DFT results

Within PBE0-D3(BJ)//ωB97X-D3(BJ), the gas-phase reaction Hf(CH3)2Cp2 + cyclo[NHSiH2NHSiH2] → Hf(NHSiH2NHSiH2CH3)(CH3)Cp2 (second reactant: a molecular model of a silazane ring of two Si; surface modeled: silicon nitride) (remark: not checked against measurements; a structure keeps a stray imaginary mode) is found to have a H(TS) − H(separated reactants) at 298 K on the singlet (S = 0) surface of 44.0 kJ/mol.

Within PBE0-D3(BJ), the gas-phase reaction ZrI4 + HF → ZrFI3 + HI (remark: not checked against measurements; the barrier from the reactants' complex may be much higher) is found to have a Δ‡H (one step, 298 K, from separated reactants) of 5.4 kJ/mol and an entropy of the transition state relative to the separated reactants at 298 K and 1 bar, single step of -125 J/(mol K).

the gas-phase reaction GeH3(OiPr) → GeH4 + Me2CO was studied in r²SCAN-D4//PBE0-D3(BJ) (remark: not checked against measurements), where its enthalpy of activation at 298 K (one step) equals 240.1 kJ/mol.

the gas-phase silylation Al(N(CH3)2)3 + SiH4 → Al(N(CH3)2)2(SiH3) + HN(CH3)2 was studied in ωB97M-V//ωB97X-D3(BJ) (remark: not checked against measurements), where its H(TS) − H(separated reactants) at 298 K on the singlet (S = 0) surface equals 109.6 kJ/mol.

Within ωB97M-V//PBE0-D3(BJ), the gas-phase reaction AlH2Cl → AlCl + H2 (remark: this method missed its lab check on main-group barriers; the program warned about an electronic state) is found to have an activation enthalpy at 298 K (one step) of 323.9 kJ/mol.

the oxidative addition Ni(CO)3(g) + Si2H6(g) → Ni(SiH3)2(CO)3(g) was studied in PBE0-D3(BJ)//ωB97X-D3(BJ) (remark: the same calculation in ωB97M-V missed its lab check on activation energies), where its H(TS) − H(separated reactants) at 298 K on the singlet (S = 0) surface equals 6.2 kJ/mol.

the gas-phase reaction TiMe4 + NH3 → TiMe3(NH2) + CH4 was studied in ωB97M-V//PBE0-D3(BJ) (remark: not checked against measurements; the barrier from the reactants' complex may be much higher), where its Δ‡H (one step, 298 K, from separated reactants) equals 57.2 kJ/mol, its single-step Gibbs energy of the transition state relative to separated reactants at 298 K and 1 bar equals 101 kJ/mol, its single-step Gibbs energy of the transition state relative to separated reactants at 500 K and 1 bar equals 130 kJ/mol and its single-step Gibbs energy of the transition state relative to separated reactants at 700 K and 1 bar equals 157 kJ/mol.

Within PW6B95-D3(BJ)//ωB97X-D3(BJ), the gas-phase reaction SiCl3(CH2CH2CH3) + cyclo[NHSiH2NHSiH2] → SiCl2(CH2CH2CH3)(NHSiH2NHSiH2Cl) (second reactant: a molecular model of a silazane ring of two Si; surface modeled: silicon nitride) (remark: not checked against measurements; a structure keeps a stray imaginary mode; part of the path wasn't followed, so the barrier may be higher) is found to have a H(TS) − H(separated reactants) at 298 K on the singlet (S = 0) surface of 23.8 kJ/mol.